PbOsO3 in Fd-3m, 189Os Mössbauer spectroscopy by r2SCAN => Os quadrupole interaction eQV_zz -7.61 mm/s, EFG tensor eigenvalue Vzz for Os -10.7 ×10²¹ V/m², Os quadrupolar asymmetry parameter ηQ 0.62
Ta2Rh5Pt in Pbam by r2SCAN => EFG tensor eigenvalue Vzz for Pt -5.25 ×10²¹ V/m², Pt quadrupolar asymmetry parameter ηQ 0.13